[r2SCAN meta-GGA] Ag6CaSn2 in P4/mmm, tetragonal: ωp = 5.36 eV, root mean square (RMS) electron velocity on the Fermi surface = 9.50 ×10⁵ m/s, product of electrical resistivity ρ and carrier mean free path λ = 16.9 ×10⁻¹⁶ Ω m², minimum plasma frequency = 5.35 eV, largest intraband plasma frequency = 5.37 eV, ρλ product along the best axis = 16.4 ×10⁻¹⁶ Ω m²
[r2SCAN meta-GGA] Au3Pd7Sc2 in Fmmm, orthorhombic: spectral width of the hyperbolic regime = 0.00 eV, mean interband ε″ (800–2500 nm) = 34
[r2SCAN meta-GGA] Ga9Rh3Zr2 in Cmcm, orthorhombic: heat of formation = -0.67 eV per atom
[r2SCAN meta-GGA] DyGaNi in Pnma, orthorhombic: cell volume per atom = 17.6 Å^3/atom
[r2SCAN meta-GGA] Cs2Li2B2P4O15 in P-1: r2SCAN-calculated gap in the absence of spin-orbit effects = 6.26 eV
[r2SCAN+U+rVV10] K3Na8Fe(NO3)2(SO4)6·6H2O in R-3: magnetic moment = 0.07 μB/atom
[r2SCAN meta-GGA] Ni3RhY4 in Pmm2, orthorhombic: n(Y 4d) per atom summed over filled states = 2.0, Y 4d-band center vs. EF (occupied states) = -2.09 eV, n(Ni 3d) per atom summed over filled states = 8.9, Ni 3d-band center vs. EF (occupied states) = -1.80 eV, n(Rh 4d) per atom summed over filled states = 8.5, Rh 4d-band center vs. EF (occupied states) = -2.51 eV
[r2SCAN meta-GGA] BDyPt3 in P4mm, tetragonal: absorption cross section per unit volume of a small sphere in water from 400 to 700 nm = 12 μm²/μm³, absorption cross section per unit volume of a small sphere in water from 700 to 1350 nm = 3.0 μm²/μm³
[r2SCAN meta-GGA] Ca2O6SbY in R3, rhombohedral, 121Sb Mössbauer parameters: Sb isomer shift δ (vs. InSb) = 8.29 mm/s, electric quadrupole interaction parameter eQV_zz for antimony = -0.31 mm/s, Sb-site Vzz = 0.71 ×10²¹ V/m², EFG asymmetry parameter η at the Sb site = 0.00
[r2SCAN shifted to the HSE06 gap] Ga2CrPuO8 in Cmmm: a-axis refractive index at 589 nm = 2.86, refractive index at 589 nm for light polarized along b = 2.36, refractive index for 589 nm light polarised parallel to the c-axis = 2.93
[r2SCAN+rVV10] ClF3Ge in P21, monoclinic: hole eff. mass (c direction) = 8.0 m₀, hole mass along the b-axis = 9.9 m₀
[r2SCAN meta-GGA] BaP3 in C2/m: E(VB) − E(VB−1) = 0.44 eV
[r2SCAN meta-GGA] Cd3O4Tl in Pmn21, orthorhombic: n(O 2p) per atom summed over filled states = 5.2, O 2p-band center vs. EF (occupied states) = -3.95 eV
[r2SCAN shifted to the HSE06 gap + spin-orbit coupling] Cs2Pb2UTe6 in C2/m: refractive index n for 589 nm light polarised normal to (001) = 2.80, a-axis refractive index at 589 nm = 3.41, refractive index at 589 nm for light polarized along b = 3.43
[r2SCAN+U] CuMg14O16Zn in Pmmm, orthorhombic: n(Cu 3d) per atom summed over filled states = 9.2, barycentre of the filled part of the Cu 3d band referenced to the valence band edge Ev = -3.76 eV, n(Zn 3d) per atom summed over filled states = 9.9, barycentre of the filled part of the Zn 3d band referenced to the valence band edge Ev = -5.37 eV, n(O 2p) per atom summed over filled states = 5.5, barycentre of the filled part of the O 2p band referenced to the valence band edge Ev = -2.96 eV
[r2SCAN+rVV10] SbSe4V in C2/m, monoclinic: mean atoms-in-molecules (AIM) charge on V = 1.45 e, mean atoms-in-molecules (AIM) charge on Sb = 1.21 e, mean atoms-in-molecules (AIM) charge on Se = -0.66 e